Computed values

- AgRhS2 in P21/m: r²SCAN+D4 magnetic moment per atom 0.00 μ_B/atom
- Ca15HgAl24O52 in R3m, no. 160: HSE calculated bandgap 4.83 eV
- rhombohedral LaAlO3 (10-14) surface in R-3c, no. 167: r²SCAN E_vac − E_VBM 6.43 eV
- base-centered orthorhombic (BCO) TiNi (010) surface, nonmagnetic calculation: r²SCAN work function Φ 4.00 eV
- NbBrCl4 (011) surface in P-1, no. 2: r²SCAN+rVV10 surface energy σ 0.14 J m⁻²
- Cr2UO6 in P-31m, no. 162, neutral missing oxygen atom: r²SCAN+U total magnetic moment difference (cell with one vacancy minus perfect cell) 0.00 μ_B
- BaLa2MgO5 in I4/mcm, no. 140: r²SCAN separation between the STH level and the top of the valence band 1.58 eV, self-trapping energy of the hole polaron 0.55 eV, energy level above the VBM of a hole self-trapped on O 1.58 eV
- CsRu2As2 in I4/mmm, no. 139: r²SCAN magnetic moment per atom 0.00 μ_B/atom
- Zn2GaO2N in Cmc21, no. 36: evGW0 from r²SCAN E_g^dir (evGW₀) 3.29 eV
- In8As7N in F-43m, no. 216: r²SCAN energy cost of the most favourable interchange of two atoms of different species 2.05 eV
- Ca2Rh4PtB4 in Fmmm, no. 69: r²SCAN V/N 13.7 Å³ per atom
- WC-type ZrSe (10-11) surface: r²SCAN surface energy σ 1.41 J m⁻²